Calculations on Ag$_{2}$BeBr$_{4}$ (space group I$\bar{4}$2m) with GFN1-xTB (tight binding) yield a volume of 31 Å³ per atom.
Calculations on HfTiN$_2$S (space group No. 107) with LDA yield a volume of 18 Å³ per atom.
Calculations on K$_3$In$_2$I$_5$ (space group No. 12) with N12 yield a volume of 44 Å³ per atom.
With PBEsol, we obtain for Cd3ZnSTe3 (space group R3m) a volume of 30 Å³ per atom.